Computed values

PBEsol gives Se substituting for Br in vacancy-ordered double perovskite Cs2SnBr6 (space group Fm-3m) (4.17% Se) a net spin moment of the cell of 0.999 μB and a largest spin moment on one atom of 0.449 μB.